{"compound": "trigonal Mg2MnF6", "space_group": "P-31m, #162", "method": "HSE", "computed direct band gap [eV]": 6.14}
{"compound": "InNbO4", "space_group": "P2/c", "method": "an optimally tuned hybrid with spin-orbit coupling", "computed energy gap [eV]": 5.2}
{"compound": "tetragonal CuZn2GaTe4", "space_group": "I-42m, #121", "method": "HSE06 with spin-orbit coupling", "HSE06 VBM valley splitting [meV]": 0.000, "offset of the smallest direct gap above the band gap from the HSE06 hybrid functional with spin-orbit interaction [eV]": 0.04}
{"compound": "KTi3NbO9", "space_group": "Pmn21", "method": "r²SCAN", "D_calc [g/cc]": 3.86, "energy relative to the most stable decomposition products [meV per atom]": 5, "E_coh [eV atom⁻¹]": 6.48}
{"compound": "tetragonal PrNb2Ir2", "space_group": "I4/mmm, #139", "system": "neutral vacancy on the niobium sublattice (VNb), Nb-rich limit", "method": "r²SCAN", "formation energy [eV]": 2.0}
{"compound": "monoclinic Zr4Zn2O", "space_group": "C2/m, #12", "system": "(31-1) surface", "method": "r²SCAN", "remark": "on (31−1), with the saddle 0.40 eV below the gas", "r²SCAN barrier height E_b for dissociative chemisorption of gaseous H2 [eV]": 0}
{"compound": "triclinic Bi2S6O21", "space_group": "P-1, #2", "method": "r²SCAN", "D_calc [g/cc]": 4.01, "energy relative to the most stable decomposition products [meV per atom]": -37, "E_coh [eV atom⁻¹]": 4.19}
{"compound": "monoclinic Al2Sn2O7", "space_group": "C2/c, #15", "method": "r²SCAN", "bulk modulus B [GPa]": 116}
{"compound": "Mg2Ni3P", "space_group": "R-3m", "system": "(10-14) surface, no spin", "method": "r2SCAN+rVV10", "electron work function [eV]": 4.2}
{"compound": "hexagonal ScNi5", "space_group": "P6/mmm, #191", "method": "r²SCAN", "ΔE_f [eV atom⁻¹]": -0.3}
{"compound": "tetragonal FeCoSn4", "space_group": "I422, #97", "method": "r²SCAN", "volume per atom [A^3/atom]": 19}
{"compound": "triclinic Ag8Ga7BSe8S8", "space_group": "P1, #1", "method": "r2SCANh", "net spin moment [Bohr magnetons per atom]": 0.0}
{"compound": "orthorhombic TaNb2B4", "space_group": "Immm, #71", "system": "(017) surface", "method": "r²SCAN", "electron work function [eV]": 4.1}
{"compound": "cubic Ca3Ir4Si4", "space_group": "I-43m, #217", "method": "r²SCAN", "net spin moment [Bohr magnetons per atom]": 0.0}
{"compound": "trigonal TlPt2S3", "space_group": "P-3m1, #164", "method": "HSE", "ΔE_f [eV atom⁻¹]": -0.6}
{"compound": "rhombohedral Li3Ni2In3", "space_group": "R3m, #160", "method": "r²SCAN", "D_calc [g/cc]": 6.48, "energy relative to the most stable decomposition products [meV per atom]": 27, "DOS at the Fermi level [per eV per atom]": 0.40}